Q: What does transition-state theory on rev-vdW-DF2//r2SCAN+rVV10 give for the reaction O-H* + MoCl5 → O-MoCl4* + HCl at a full inhibitor layer of benzotriazole (bound by benzotriazole + OH* → C6H4N3* + H2O; 3.6 per nm²), less one molecule per cell, on amorphous Al2O3 surface bearing 7.2 OH groups per nm² (1.11 nm² cell, gas at 10 Pa) (remark: not checked against measurements; from a constrained structure, not a true saddle; one patch of a glass that a learned potential made; the slab has a lower form; the true top may be higher; with estimated vibrations)?
A: The common logarithm of the net per-site reaction rate in s⁻¹ at 250 °C, competition from other reactions ignored is -0.7, the common logarithm of the net per-site reaction rate in s⁻¹ at 400 °C, competition from other reactions ignored is -1.1 and the common logarithm of the net per-site reaction rate in s⁻¹ at 550 °C, competition from other reactions ignored is -1.3.

Q: What does transition-state theory on HSE06-D3(BJ)//r2SCAN+rVV10 give for the reaction [I]* + Hf(NMe2)4 → NMe2* + [I]Hf(NMe2)3 (Hf(NMe2)4 = tetrakis(dimethylamido)hafnium) at a full inhibitor layer of iodoethane (bound by EtI → C2H5* + I*; 1.7 per nm²), less one molecule per cell, on amorphous HfO2 with 6.7 OH per nm² (1.19 nm² cell, gas at 10 Pa) (remark: not checked against measurements; from a constrained structure, not a true saddle; in the adsorbed product the ligand only bridges to the surface; one patch of a glass that a learned potential made; other bonds change too; the constraint may raise the top; the separated products may be too high; with estimated vibrations)?
A: The common logarithm of the net per-site reaction rate in s⁻¹ at 150 °C, competition from other reactions ignored is -4.2, the common logarithm of the net per-site reaction rate in s⁻¹ at 250 °C, competition from other reactions ignored is -3.6 and the common logarithm of the net per-site reaction rate in s⁻¹ at 350 °C, competition from other reactions ignored is -3.9.

Q: What does transition-state theory on rev-vdW-DF2//r2SCAN+rVV10 give for the reaction MoO2Cl2 → MoO2Cl2* (between the inhibitors) at a full inhibitor layer of 1-hexyne (bound by BuCCH → C6H9* + ½ H2; 5.6 per nm²), less one molecule per cell, on bare TiN(100) (1.78 nm² cell, gas at 10 Pa) (remark: not checked against measurements; from a constrained structure, not a true saddle; the top may be a constrained point on the way into the layer; with estimated vibrations)?
A: The common logarithm of the net per-site reaction rate in s⁻¹ at 250 °C, competition from other reactions ignored is -0.3, the common logarithm of the net per-site reaction rate in s⁻¹ at 400 °C, competition from other reactions ignored is -0.4 and the common logarithm of the net per-site reaction rate in s⁻¹ at 550 °C, competition from other reactions ignored is -0.3.

Task: estimate the transition-state theory on rev-vdW-DF2//r2SCAN+rVV10 result for the reaction Hf(NMe2)4 → Hf(NMe2)3* + NMe2* (Hf(NMe2)4 = tetrakis(dimethylamido)hafnium) at a full inhibitor layer of trichloro(propyl)silane (bound by Si(nPr)Cl3 → SiC3H7Cl2* + Cl*; 2.0 per nm²) on clean (111) facet of Cu (1.48 nm² cell, gas at 10 Pa) (remark: not checked against measurements; the inhibitors move aside, over an unknown barrier; the product can fall back, so it assumes a further step that takes 1 s; with estimated vibrations).
Answer: common logarithm of the net per-site reaction rate in s⁻¹ at 150 °C, competition from other reactions ignored -15.2, common logarithm of the net per-site reaction rate in s⁻¹ at 250 °C, competition from other reactions ignored -15.8 and common logarithm of the net per-site reaction rate in s⁻¹ at 350 °C, competition from other reactions ignored -16.2

Task: estimate the transition-state theory on ωB97M-V//r2SCAN+rVV10 result for the reaction Ru(dmbd)(CO)3 → Ru(dmbd)(CO)2* + CO (Ru(dmbd)(CO)3 = tricarbonyl(2,3-dimethylbutadiene)ruthenium) at a full inhibitor layer of acetic acid (bound by AcOH + NH2* → C2H3O2* + NH3; 4.3 per nm²), less one molecule per cell, on non-crystalline Si3N4 with 4.3 surface NH2 and 4.3 surface NH per square nanometer (1.16 nm² cell, gas at 10 Pa) (remark: not checked against measurements; an unconfirmed saddle; its edge-sharing tetrahedra may be unusually reactive; one patch of a glass that a learned potential made; the separated products may be too high; the slab has a lower form; with estimated vibrations).
Answer: common logarithm of the net per-site reaction rate in s⁻¹ at 150 °C, competition from other reactions ignored -13.7, common logarithm of the net per-site reaction rate in s⁻¹ at 250 °C, competition from other reactions ignored -11.1 and common logarithm of the net per-site reaction rate in s⁻¹ at 350 °C, competition from other reactions ignored -9.4

Task: estimate the transition-state theory on r2SCAN+rVV10 result for the reaction Ru(EtCp)2 → C14H17Ru* + H* (by C-H scission; Ru(EtCp)2 = bis(ethylcyclopentadienyl)ruthenium) at a full inhibitor layer of acetylacetone (enol) (bound by Hacac → C5H7O2* + ½ H2; 2.5 per nm²), less one molecule per cell, on bare Ru(0001) (1.57 nm² cell, gas at 10 Pa) (remark: not checked against measurements; assumes that the H is carried off; with estimated vibrations).
Answer: common logarithm of the net per-site reaction rate in s⁻¹ at 150 °C, competition from other reactions ignored 4.2, common logarithm of the net per-site reaction rate in s⁻¹ at 250 °C, competition from other reactions ignored 4.1 and common logarithm of the net per-site reaction rate in s⁻¹ at 350 °C, competition from other reactions ignored 3.7

Task: estimate the transition-state theory on ωB97M-V//r2SCAN+rVV10 result for the reaction C-H* + RuO4 → C-(RuO4·H)* at a full inhibitor layer of pivalic acid (bound by tBuCOOH + OH* → C5H9O2* + H2O; 0.7 per nm²) on methylated amorphous SiO2 (a model of SiOCH), with 2.8 Si-CH3 and 1.4 OH per nm² (1.45 nm² cell, gas at 10 Pa) (remark: not checked against measurements; one patch of a glass that a learned potential made; the slab may have a lower form; with estimated vibrations).
Answer: common logarithm of the net per-site reaction rate in s⁻¹ at 150 °C, competition from other reactions ignored -10.3, common logarithm of the net per-site reaction rate in s⁻¹ at 250 °C, competition from other reactions ignored -8.3 and common logarithm of the net per-site reaction rate in s⁻¹ at 350 °C, competition from other reactions ignored -6.9

Q: What does transition-state theory on r2SCAN+rVV10 give for the reaction Ru(EtCp)2 → C14H17Ru* + H* (by C-H scission, on the surface's metal atoms; Ru(EtCp)2 = bis(ethylcyclopentadienyl)ruthenium) at a full inhibitor layer of (dimethylamino)trimethylsilane (bound by SiMe3(NMe2) + H* → SiC3H9* + C2H7N; 2.5 per nm²), less one molecule per cell, on disordered RuO2 layer on Ru(0001), with 3.8 OH per nm² (a model of ruthenium's native oxide) (1.57 nm² cell, gas at 10 Pa) (remark: not checked against measurements; from a constrained structure, not a true saddle; one patch of a glass that a learned potential made; other bonds change too; the product can fall back, so it assumes a further step that takes 1 s; with estimated vibrations)?
A: The common logarithm of the net per-site reaction rate in s⁻¹ at 150 °C, competition from other reactions ignored is -10.6, the common logarithm of the net per-site reaction rate in s⁻¹ at 250 °C, competition from other reactions ignored is -11.5 and the common logarithm of the net per-site reaction rate in s⁻¹ at 350 °C, competition from other reactions ignored is -12.1.

Task: estimate the transition-state theory on r2SCAN+rVV10 result for the reaction Ru(tmm)(CO)3 → Ru(tmm)(CO)2* + CO (Ru(tmm)(CO)3 = tricarbonyl(trimethylenemethane)ruthenium) at a full inhibitor layer of acetic acid (bound by AcOH + OH* → C2H3O2* + H2O; 4.5 per nm²), less one molecule per cell, on hydroxylated monoclinic ZrO2(-111), with 4.5 bridging OH per nm² (1.33 nm² cell, gas at 10 Pa) (remark: not checked against measurements; no saddle was found; the products lie above the transition state; with estimated vibrations).
Answer: common logarithm of the net per-site reaction rate in s⁻¹ at 150 °C, competition from other reactions ignored -13.4, common logarithm of the net per-site reaction rate in s⁻¹ at 250 °C, competition from other reactions ignored -10.8 and common logarithm of the net per-site reaction rate in s⁻¹ at 350 °C, competition from other reactions ignored -9.0

Q: What does transition-state theory on r2SCAN+rVV10 give for the reaction Si(nPr)(OMe)3 → C6H15O3Si* + H* (by C-H scission; Si(nPr)(OMe)3 = trimethoxy(propyl)silane) on clean (110) facet of W (1.13 nm² cell, gas at 10 Pa) (remark: this method missed its lab check on sticking probabilities; other bonds change too; the adsorbed molecule has a nearly broken bond; with estimated vibrations)?
A: The common logarithm of the net per-site reaction rate in s⁻¹ at 150 °C, competition from other reactions ignored is 4.3, the common logarithm of the net per-site reaction rate in s⁻¹ at 250 °C, competition from other reactions ignored is 4.3, the common logarithm of the net per-site reaction rate in s⁻¹ at 350 °C, competition from other reactions ignored is 4.2 and the common logarithm of the net per-site reaction rate in s⁻¹ at 450 °C, competition from other reactions ignored is 4.2.

Q: What does transition-state theory on optB88-vdW//r2SCAN+rVV10 give for the reaction Ru(tmm)(CO)3 → C7H5O3Ru* + H* (by C-H scission; Ru(tmm)(CO)3 = tricarbonyl(trimethylenemethane)ruthenium) at a full inhibitor layer of 3-hexyne (bound by hexyne → C6H9* + ½ H2; 3.3 per nm²), less one molecule per cell, on clean (110) facet of Mo (1.54 nm² cell, gas at 10 Pa) (remark: not checked against measurements; an unconfirmed saddle; assumes that the H is carried off; with estimated vibrations)?
A: The common logarithm of the net per-site reaction rate in s⁻¹ at 150 °C, competition from other reactions ignored is -0.6, the common logarithm of the net per-site reaction rate in s⁻¹ at 250 °C, competition from other reactions ignored is 0.4 and the common logarithm of the net per-site reaction rate in s⁻¹ at 350 °C, competition from other reactions ignored is -0.1.

Task: estimate the transition-state theory on rev-vdW-DF2//r2SCAN+rVV10 result for the reaction [C4H9S]* + HfCl4 → Cl* + [C4H9S]HfCl3 at a full inhibitor layer of butanethiol (bound by BuSH + OH* → C4H9S* + H2O; 2.7 per nm²) on amorphous TiO2 with 4.1 OH per nm² (1.46 nm² cell, gas at 10 Pa) (remark: not checked against measurements; in the adsorbed product the ligand only bridges to the surface; no saddle was found; one patch of a glass that a learned potential made; the product can fall back, so it assumes a further step that takes 1 s; the products lie above the transition state; with estimated vibrations).
Answer: common logarithm of the net per-site reaction rate in s⁻¹ at 150 °C, competition from other reactions ignored -5.2, common logarithm of the net per-site reaction rate in s⁻¹ at 250 °C, competition from other reactions ignored -0.4 and common logarithm of the net per-site reaction rate in s⁻¹ at 350 °C, competition from other reactions ignored 2.4

Task: estimate the transition-state theory on ωB97M-V//r2SCAN+rVV10 result for the reaction OH* + aniline → NHPh* + H2O on Si0.5Ge0.5(100), with OH on each dimer's Si and H on its Ge, on alternate sides of the row (1.22 nm² cell, gas at 10 Pa) (remark: r2SCAN+rVV10 missed its lab check on sticking probabilities; one random arrangement of the alloy; with estimated vibrations).
Answer: common logarithm of the net per-site reaction rate in s⁻¹ at 150 °C, competition from other reactions ignored -11.5, common logarithm of the net per-site reaction rate in s⁻¹ at 250 °C, competition from other reactions ignored -9.5, common logarithm of the net per-site reaction rate in s⁻¹ at 350 °C, competition from other reactions ignored -8.2 and common logarithm of the net per-site reaction rate in s⁻¹ at 450 °C, competition from other reactions ignored -7.3

Q: What does transition-state theory on rev-vdW-DF2//r2SCAN+rVV10 give for the reaction SiMe2(NMe2)2 → SiMe2(NMe2)* + NMe2* (SiMe2(NMe2)2 = bis(dimethylamino)dimethylsilane) on bare Co(0001) (0.84 nm² cell, gas at 10 Pa) (remark: this method missed its lab check on sticking probabilities; crowded by its periodic images; the product can fall back, so it assumes a further step that takes 1 s; with estimated vibrations)?
A: The common logarithm of the net per-site reaction rate in s⁻¹ at 150 °C, competition from other reactions ignored is -2.6, the common logarithm of the net per-site reaction rate in s⁻¹ at 250 °C, competition from other reactions ignored is -5.3, the common logarithm of the net per-site reaction rate in s⁻¹ at 350 °C, competition from other reactions ignored is -7.2 and the common logarithm of the net per-site reaction rate in s⁻¹ at 450 °C, competition from other reactions ignored is -8.5.

Q: What does transition-state theory on optB88-vdW//r2SCAN+rVV10 give for the reaction Hf(OtBu)4 → HfC16H36O4(H)* (in which the surface's O-H bond parts, with what it took from the surface in brackets; Hf(OtBu)4 = tetrakis(tert-butoxo)hafnium) on amorphous MoO3 with 4.1 OH per nm² (a model of molybdenum's native oxide) (1.46 nm² cell, gas at 10 Pa) (remark: r2SCAN+rVV10 missed its lab check on sticking probabilities; no saddle was found; one patch of a glass that a learned potential made; the product can fall back, so it assumes a further step that takes 1 s)?
A: The common logarithm of the net per-site reaction rate in s⁻¹ at 150 °C, competition from other reactions ignored is 4.1, the common logarithm of the net per-site reaction rate in s⁻¹ at 250 °C, competition from other reactions ignored is 4.0, the common logarithm of the net per-site reaction rate in s⁻¹ at 350 °C, competition from other reactions ignored is 1.8 and the common logarithm of the net per-site reaction rate in s⁻¹ at 450 °C, competition from other reactions ignored is -0.8.

Task: estimate the transition-state theory on HSE06-D3(BJ)//r2SCAN+rVV10 result for the reaction [C6H5N]H* + Ru(EtCp)2 → [C6H5N]Ru(EtCp)* + EtCpH (Ru(EtCp)2 = bis(ethylcyclopentadienyl)ruthenium) at a full inhibitor layer of aniline (bound by aniline + OH* → C6H6N* + H2O; 3.9 per nm²) on amorphous Ta2O5 surface bearing 4.7 OH groups per nm² (1.27 nm² cell, gas at 10 Pa) (remark: not checked against measurements; a higher saddle may lie on the way; a spectator ligand has slipped on or left its metal; an unconfirmed saddle; one patch of a glass that a learned potential made; the separated products may be too high; the slab has a lower form; with estimated vibrations).
Answer: common logarithm of the net per-site reaction rate in s⁻¹ at 150 °C, competition from other reactions ignored -42.5, common logarithm of the net per-site reaction rate in s⁻¹ at 250 °C, competition from other reactions ignored -34.8 and common logarithm of the net per-site reaction rate in s⁻¹ at 350 °C, competition from other reactions ignored -29.6

Q: What does transition-state theory on rev-vdW-DF2//r2SCAN+rVV10 give for the reaction [C5H4N]* + Ru(tmm)(CO)3 → [C5H4N]Ru(tmm)(CO)2* + CO (Ru(tmm)(CO)3 = tricarbonyl(trimethylenemethane)ruthenium) at a full inhibitor layer of pyridine (bound by pyridine → C5H4N* + H*; 3.8 per nm²), less one molecule per cell, on bare TiSi2 (C54) (001) (1.57 nm² cell, gas at 10 Pa) (remark: not checked against measurements; a structure isn't fully relaxed; an upper limit; from a constrained structure, not a true saddle; the final products' energy is unknown; the slab has a lower form; the true top may be higher; with estimated vibrations)?
A: The common logarithm of the net per-site reaction rate in s⁻¹ at 150 °C, competition from other reactions ignored is -25.8, the common logarithm of the net per-site reaction rate in s⁻¹ at 250 °C, competition from other reactions ignored is -21.3 and the common logarithm of the net per-site reaction rate in s⁻¹ at 350 °C, competition from other reactions ignored is -18.2.

Task: estimate the transition-state theory on r2SCAN+rVV10 result for the reaction O-H* + MoCl5 → O-MoCl4* + HCl at a full inhibitor layer of butylphosphonic acid (bound by BuPO3H2 + OH* → PC4H10O3* + H2O; 5.6 per nm²), less one molecule per cell, on Cu2O(100) with 5.6 bridging OH per nm² (a model of copper's native oxide) (1.43 nm² cell, gas at 10 Pa) (remark: not checked against measurements; a higher saddle may lie on the way; a surface atom is drawn up, over an unknown barrier; an unconfirmed saddle; its electronic state is in doubt; the adsorbed precursor is ionized, so this holds only at about one per cell; the reference layer relaxed to a lower form; with estimated vibrations).
Answer: common logarithm of the net per-site reaction rate in s⁻¹ at 250 °C, competition from other reactions ignored -6.1, common logarithm of the net per-site reaction rate in s⁻¹ at 400 °C, competition from other reactions ignored -4.1 and common logarithm of the net per-site reaction rate in s⁻¹ at 550 °C, competition from other reactions ignored -2.8

Task: estimate the transition-state theory on rev-vdW-DF2//r2SCAN+rVV10 result for the reaction O-H* + Ru(tmm)(CO)3 → O-Ru(CO)3(tmm·H)* (Ru(tmm)(CO)3 = tricarbonyl(trimethylenemethane)ruthenium) on amorphous InGaZnO4 surface bearing 6.9 OH groups per nm² (1.16 nm² cell, gas at 10 Pa) (remark: this method missed its lab check on sticking probabilities; a lower path may exist; one patch of a glass that a learned potential made; the product can fall back, so it assumes a further step that takes 1 s; the saddle may be that of another motion; the slab has a lower form).
Answer: common logarithm of the net per-site reaction rate in s⁻¹ at 150 °C, competition from other reactions ignored -8.1, common logarithm of the net per-site reaction rate in s⁻¹ at 250 °C, competition from other reactions ignored -9.2, common logarithm of the net per-site reaction rate in s⁻¹ at 350 °C, competition from other reactions ignored -9.9 and common logarithm of the net per-site reaction rate in s⁻¹ at 450 °C, competition from other reactions ignored -10.4

Task: estimate the transition-state theory on r2SCAN+rVV10 result for the reaction HfCp2Cl2 → Hf(C5H5)2Cl* + Cl* (opening one of the surface's Si-Si bonds; HfCp2Cl2 = dichlorobis(cyclopentadienyl)hafnium) on Si(100)-(2×1):H with one H per dimer atom (1.18 nm² cell, gas at 10 Pa) (remark: this method missed its lab check on sticking probabilities; a lower path may exist; the product can fall back, so it assumes a further step that takes 1 s; the saddle may be that of another motion; with estimated vibrations).
Answer: common logarithm of the net per-site reaction rate in s⁻¹ at 150 °C, competition from other reactions ignored -22.6, common logarithm of the net per-site reaction rate in s⁻¹ at 250 °C, competition from other reactions ignored -18.6, common logarithm of the net per-site reaction rate in s⁻¹ at 350 °C, competition from other reactions ignored -16.8 and common logarithm of the net per-site reaction rate in s⁻¹ at 450 °C, competition from other reactions ignored -16.5